* Cu2HfGa (#194): r²SCAN, from the Fermi surface mean plasma frequency 4.01 eV